First-principles data

MS1 gives AlCu2BS4(100) (I-4) (d_slab = 10.1 Å) a valence band maximum below the vacuum level of 5.65 eV.

MACE-MPA-0 (machine-learned potential) gives calcium peroxide (CaO2) (Pna21) a volume of 12.8 Å³/atom.